{"compound": "Ga-site Mg near the a-Al2O3/a-InGa3Zn2O8 interface", "system": "0.3 Å deep in the a-InGa3Zn2O8 layer measured from interface 1, bonded to 4 O", "method": "TASK", "remark": "one site in one model; shallow levels aren't counted", "thermodynamically stable charge state with E_F at the valence band maximum of amorphous InGa3Zn2O8 [e]": 0.00, "charge state of lowest formation energy at the conduction band minimum of amorphous InGa3Zn2O8 [e]": -1}
{"compound": "Ga-site Sn near the a-HfO2/a-InGa3Zn2O8 interface", "system": "0.4 Å deep in the a-InGa3Zn2O8 layer measured from interface 2, bonded to 4 O", "method": "TASK", "remark": "one site in one model; shallow levels aren't counted", "thermodynamically stable charge state with E_F at the valence band maximum of amorphous InGa3Zn2O8 [e]": 1, "charge state of lowest formation energy at the conduction band minimum of amorphous InGa3Zn2O8 [e]": -1}